DFT results

Formula; Space group; Theory; Debye temperature derived from elastic moduli [K]
CoPd2Cs2S4; Fmmm, orthorhombic; DFT (PBEsol); 148.7